{"compound": "tetragonal ordered Ba0.5Ca0.5Au", "space_group": "P4/mmm", "method": "r2SCAN+D3(BJ)+SOC", "electronic DOS in a window of about ±0.4 eV centered on the Fermi energy [states/eV per atom]": 0.643}